La2Ir4CuSi3 (space group P-4m2), neutral Ir vacancy (site 2 of 3), 30-atom cell, from the pure elements by PET-OMat-S (machine-learned potential) → defect formation energy 2.6 eV
ZrMo3C2N2 (space group C2/m), C_N (q = 0) defect, 32-atom cell, chemical potentials of the pure elements by r²SCAN → defect formation energy 1.8 eV
SrPd3Au2 (space group P6/mmm), v_Sr (q = 0) defect, 36-atom cell, chemical potentials of the pure elements by PET-OMat-S (machine-learned potential) → defect formation energy 4.3 eV
TiSn3S6Se2 (space group C2), neutral S vacancy (site 1 of 3), 24-atom cell, from the pure elements by r²SCAN → defect formation energy 1.3 eV